Calculated properties

r2SCAN on HSE06 geometries predicts that a pair made of a Ga atom occupying an Al lattice site and a Ca atom occupying an Al lattice site in wurtzite AlN (P63mc) (charge +1, spin 1, about C1 symmetry, nucleus: Al with 4 N at 1.86 to 1.91 Å, 5.27 Å from the atom with the most spin) (remark: the isotropic part lacks core polarization) has an isotropic ²⁷Al HFCC of -11.6 MHz and a ²⁷Al dipolar hyperfine coupling b (A∥ = a_iso + 2b) of 0.34 MHz.